PBE0-1/3 predicts that Al4Se5S [Cm] (remark: doubtful: it includes the strain energy of another functional's geometry) has an alloy formation enthalpy from the Imm2 parent compounds Al$_{2}$S$_{3}$ and Al$_{2}$Se$_{3}$ of 1.443 meV per atom.